WMoSTe3 in P3m1, neutral V_Mo, 24-atom cell, μi = μi(pure element)
functional: PET-OMat-S (machine-learned potential)
remark: doubtful: it includes the strain energy of another functional's geometry
defect formation energy: 3.38 eV

WVS4 in P-6m2, neutral Li interstitial, 24-atom cell, from the pure elements
functional: rev-vdW-DF2
remark: doubtful: the cells may differ in a second way, such as a distortion that only some of them made, so their differences needn't come from the stated change
defect formation energy: -2.02 eV

Al2PAs in R3m, neutral As vacancy, under +4.5% of biaxial strain in the (0001) plane ({111} on the underlying cubic axes), 28-atom cell, from the pure elements
functional: PBEsol+D3(BJ)
remark: doubtful: it includes the strain energy of another functional's geometry
defect formation energy: 4.44 eV

Al2NP in R3m, neutral N_i, (0001) biaxial strain ε = +0.75% (indexed on the ordered crystal's axes), 28 atoms per cell, elemental reference states
functional: GGA-PBE
defect formation energy: 0.49 eV